[optB88-vdW on rev-vdW-DF2 geometries] bare (10-10) surface of GaN, ordered monolayer of the carboxylic acid C9H18O2 (R-COOH → RCOO* + H*, R = octyl, H* on a surface anion), molecules packed at 4.06 per nm², 2 to a cell (remark: this kind of calculation missed its lab check; such changes were mostly too negative): surface-dipole contribution to the work function change on coating (vacuum-level step, no band bending) = -0.87 eV